Computed values

* Re at the Σ7 symmetric tilt grain boundary with [0001] tilt axis and (21-30) boundary plane in hcp Ru, most stable site, one solute atom per 0.61 nm²: r²SCAN distance between the rhenium solute and its closest ruthenium neighbor 2.59 angstrom, Bader charge on the Re solute atom 0.31 e, Voronoi cell volume of the Re solute 14.3 Å^3